| Compound | Space group | Theory | Result |
|---|---|---|---|
| monoclinic Y₅SiTe₅ | C2/m | r²SCAN+rVV10 | shortest Y–Si distance 2.86 Å; shortest Y–Te distance 3.01 Å |
| Bi6ZnO7(PO4)2 | C2 | r²SCAN | conduction-band effective mass along b 0.45 m₀; effective mass of electrons at an angle of 3° to the normal of the ab plane 0.71 m₀; electron effective mass along a direction 3° from [100] 4.3 m₀ |